Computed values

[DFT (PBEsol)] α-cristobalite GeO2 (space group P41212), (001) surface, 7.2 Å film: electron affinity = 5.86 eV
[PBE+D3] (11-20)-oriented HgZnTe2 surface (space group P3m1), 8.9 Å thick: electron affinity = 3.81 eV
[HSE06@PBE] (010)-oriented SnSiO4 surface (space group Cmmm), 12.9 Å thick: electron affinity = 5.34 eV
[DFT (PBEsol)] (11-20)-oriented In2CS surface (space group R3m), 5.7 Å thick: electron affinity = 4.36 eV